Computed values

* Si(100)-(2×1), with one H on each dimer atom, band of the bend of SiH bonded to three Si (4 modes per cell) at the reacting site before the step Si-H* + HfBr4 → Si-HfBr3* + HBr, 1.2 nm² cell: r²SCAN+rVV10 (remark: not checked against measurements) infrared intensity (per cell, field normal to the surface) 0.5 km/mol
* a shorted capacitor of polar (Pca21) Hf0.5Zr0.5O2 (001) between N-ended TiN(111) electrodes, 8 cation planes thick, ordered alloy, rock-salt TiN strained to fit the film, abrupt single-domain model, polarization counted from cubic fluorite, with 1/2 O added and 1/2 H added for each outermost cation at its top interface, polarized away from the top interface, at the interface that the polarization points toward: r²SCAN+rVV10 (remark: not checked against measurements; an electrode reconstructed; the film reconstructed here) areal density of contacts from the film's Hf to the electrode's Ti 11.4 per nm², shortest length of contacts from the film's Hf to the electrode's Ti 3.26 Å, mean length of contacts from the film's Hf to the electrode's Ti 3.56 Å
* Si₂N₂O (space group Cmc2₁, No. 36), point defect Fe_{Si}, net spin 4 μB at charge 0 and 5 μB at charge -1: HISS (remark: such barriers missed their lab check, and real ones can be far lower) Marcus capture barrier (hole capture at charge -1) 0.05 eV
* Al₂Pt (space group Fm-3m, No. 225), point defect Sc_{Al}: DFT (r2SCAN) (remark: not checked against measurements) solution energy (against bulk Sc and bulk Al) -0.08 eV